Computed values

formula & system & functional & dissolution energy of lead [eV] & enthalpy of solution of Pb at saturation [eV] & Pb solute misfit volume ΔV [Å³] & binding energy of the lead–vacancy complex [eV] \\
\hline
B2 RuTi & dilute Pb impurity & r2SCAN & 0.93 & 0.93 & 7.1 & 0.20 \\